Calculated properties

When the (110) Cu3Au-type VPt₃ surface is calculated with DFT-r2SCAN, the electron work function is 4.76 eV. We ran DFT-r2SCAN on the (010) Fe₇Ni₅ surface (Cmmm, no. 65) and found that its electron work function is 4.42 eV. We ran DFT-r2SCAN on the (001) TiPt₂ surface (Immm, no. 71) and found that its electron work function is 5.03 eV. When the (301) Fe₂Be surface (I4/mcm, no. 140) is calculated with DFT-r2SCAN, the electron work function is 4.12 eV.